Calculated properties

Task: estimate the DFT-HSE06 result for cubic CsY₃F₁₀ (Fm3̄m).
Answer: calculated VBM–CBM gap 9.52 eV

Q: What does DFT-r2SCAN give for orthorhombic Ba₆Mg₂MnThMo₂O₁₈ (Immm)?
A: The calculated VBM–CBM gap is 1.94 eV.

Task: estimate the DFT-HSE06 result for monoclinic LuZrF₇ (P2₁).
Answer: calculated VBM–CBM gap 8.38 eV

Q: What does DFT-HSE06 give for LaYAl2O6 (Pmc21)?
A: The calculated VBM–CBM gap is 6.36 eV.